amorphous InGaZnO4, In atom (bonded to 6 O at 2.06 to 2.50 Å), defect-free, quenched sample 7 / HSE06 on r²SCAN geometries (remark: such values missed their lab check, which had only other elements; a learned potential made the glass) / nuclear quadrupole interaction constant C_Q(¹¹⁵In): 332 MHz
amorphous oxide with a metal composition of In:Ga:Zn = 10:1:1, In atom (bonded to 6 O; 3.76 Å from the defect) at interstitial H (charge -1; as H on metal; nearest metals In at 1.9 Å, In at 2.2 Å, In at 2.5 Å, In at 3.4 Å and In at 3.6 Å) / r²SCAN (remark: such values missed their lab check, which had only other elements; a learned potential made the glass; usually not the lowest form at this charge; includes a lasting rearrangement of the glass) / nuclear quadrupole interaction constant C_Q(¹¹⁵In): -145 MHz / ηQ: 0.56
In₂O₃ in the amorphous state, In atom (bonded to 5 O at 2.06 to 2.22 Å) (the higher in coupling of 2 such), non-defective cell, melt-quench realization 3 / r²SCAN with semicore states (remark: such values missed their lab check, which had only other elements; a learned potential made the glass) / nuclear quadrupole interaction constant C_Q(¹¹⁵In): 363 MHz
amorphous In-Ga-Zn oxide (In:Ga:Zn = 2:1:1), In atom (bonded to 5 O at 2.05 to 2.48 Å), defect-free, quenched sample 4 / r²SCAN (remark: such values missed their lab check, which had only other elements; a learned potential made the glass) / nuclear quadrupole interaction constant C_Q(¹¹⁵In): -297 MHz / ηQ: 0.65
amorphous In-Ga-Zn oxide (In:Ga:Zn = 1:2:1), In atom (bonded to 6 O at 2.09 to 2.48 Å), defect-free, quenched sample 4 / r²SCAN with semicore states (remark: such values missed their lab check, which had only other elements; a learned potential made the glass) / nuclear quadrupole interaction constant C_Q(¹¹⁵In): 167 MHz
amorphous In-Zn mixed oxide with a molar In-to-Zn ratio of 1:1, In atom (bonded to 6 O at 2.07 to 2.39 Å), non-defective cell, melt-quench realization 4 / HSE06 on r²SCAN geometries (remark: such values missed their lab check, which had only other elements; a learned potential made the glass) / nuclear quadrupole interaction constant C_Q(¹¹⁵In): -271 MHz
amorphous In-Ga mixed oxide with a molar In-to-Ga ratio of 2:1, In atom (neighbours O at 2.11, 2.17, 2.23, 2.26, 2.38 and 2.61 Å; H at 1.86 Å; nearest metal Ga at 3.00 Å; 1.86 Å from the defect) at an O vacancy holding one H (charge -1; as H on metal; the missing O was bonded to 2 In and 1 Ga; nearest metals In at 1.4 Å, In at 1.9 Å, Ga at 2.2 Å, In at 3.4 Å and In at 3.4 Å) / r²SCAN (remark: such values missed their lab check, which had only other elements; a learned potential made the glass; metals trap two of the electrons, and in HSE06 such forms are almost never as stable as charge +1) / nuclear quadrupole interaction constant C_Q(¹¹⁵In): 240 MHz / ηQ: 0.75
amorphous oxide with a metal composition of In:Ga:Zn = 4:2:3, In atom (bonded to 6 O at 2.04 to 2.29 Å), non-defective cell, melt-quench realization 4 / r²SCAN (remark: such values missed their lab check, which had only other elements; a learned potential made the glass) / nuclear quadrupole interaction constant C_Q(¹¹⁵In): -281 MHz / ηQ: 0.69